First-principles data

Within SevenNet-0 (machine-learned potential), Ti<sub>4</sub>NbN<sub>5</sub> [R-3m, no. 166] (+3% uniaxial strain along [0001], other dimensions held) is found to have an energy relative to the unstrained cell of 9.912 meV/atom and a uniaxial stress, positive in tension of 10.84 GPa.
Within PET-MAD-S 1.6 (machine-learned potential), InGaAlSb3 [P3m1] is found to have a shear modulus (Hill average) of 24.38 GPa, a Young's modulus (Hill average) of 62.21 GPa, an elastic constant C11 of 82.41 GPa, an elastic constant C12 of 29.61 GPa, an elastic constant C13 of 25.10 GPa and an elastic constant C33 of 92.28 GPa.
Within revPBE, FeCo3 [P4/mmm] is found to have a magnetic moment of 1.81 μB per atom.
gamma-Ca<sub>2</sub>SiO<sub>4</sub> (+1.2% biaxial strain in the (010) plane) was studied in DFT-PBEsol, where its energy relative to the unstrained cell equals 1.809 meV/atom and its mean in-plane stress, positive in tension equals 1.947 GPa.